DFT results

| crystal | case | theory | remark | arsenic-75 quadrupolar coupling constant CQ [MHz] | net spin within the atom's Voronoi cell [electrons] |
|---|---|---|---|---|---|
| ZB gallium arsenide | complex formed by a missing Ga atom and a Te-for-As substitution (V(Ga)–Te(As)), charge 0, spin 1, about C3v symmetry, nucleus: As with 4 Ga at 2.45 to 2.47 Å, 4.11 Å from the atom with the most spin, mean of 3 alike | DD-PBE0 on HSE06 geometries | the ground state is unsure; probably depends on the cell's size | 7.32 | 0.031 |